First-principles data

Crystal	Space group	Functional	Remark	Alloy formation enthalpy from the Fm-3m parent compounds K2Se and K2S [meV per atom]
K4SeS	P4/mmm	PBEsol+D3	doubtful: it includes the strain energy of another functional's geometry	3.106